Computed values

MgAgBi (F-43m, no. 216) by r2SCAN+rVV10 → bulk modulus K 61 GPa
Ra₂OI₂ (Ibam, no. 72) by r2SCAN+rVV10 → mean Bader basin volume V_Bader of Ra 32.8 Å³, mean Bader basin volume V_Bader of O 17.0 Å³, mean Bader basin volume V_Bader of I 54.0 Å³
strontium nitride bromide (R-3m, no. 166) by r2SCAN meta-GGA → CBM effective mass 0.55 m_e
Cs2CeTb2Se6 (C2/m) by r2SCAN+rVV10 → ΔE(VB1–VB2) 0.00 eV
Ba(VO)₂(PO₄)₂ (P2₁/c, no. 14) by r2SCAN+U → 5p-projected electron count per Ba site in the occupied bands 5.9, occupied Ba 5p band centre relative to the VBM -11.57 eV, 3d-projected electron count per V site in the occupied bands 3.0, occupied V 3d band centre relative to the VBM -3.34 eV, 3p-projected electron count per P site in the occupied bands 1.0, occupied P 3p band centre relative to the VBM -6.44 eV
La₄PdO₇ (C2/m, no. 12) by r2SCAN meta-GGA → DOS effective mass md* of the conduction band 1.4 m_e, electron effective density of states (Nc) at room temperature 4.2e+19 cm^-3, energy of the next conduction band above the lowest one 3.32 eV, hole effective mass mp* 2.3 m_e, hole density-of-states effective mass 5.8 m_e, effective density of states in the valence band at room temperature 3.5e+20 cm^-3
La₃Co₂In₄ (P-6, no. 174) by r2SCAN meta-GGA → free-carrier plasma frequency 1.86 eV, root mean square (RMS) electron velocity on the Fermi surface 3.34 ×10⁵ m/s, interconnect figure of merit ρλ 52.3 ×10⁻¹⁶ Ω m², lowest Drude plasma frequency 1.00 eV, maximum Drude plasma frequency 2.89 eV, ρλ product along the best axis 24.6 ×10⁻¹⁶ Ω m²
Ti₃Pd₂Al₂ (R-3m, no. 166) by r2SCAN meta-GGA → free-carrier plasma frequency 2.32 eV, root mean square (RMS) electron velocity on the Fermi surface 3.27 ×10⁵ m/s, interconnect figure of merit ρλ 31.9 ×10⁻¹⁶ Ω m², lowest Drude plasma frequency 2.23 eV, maximum Drude plasma frequency 2.50 eV, ρλ product along the best axis 29.6 ×10⁻¹⁶ Ω m²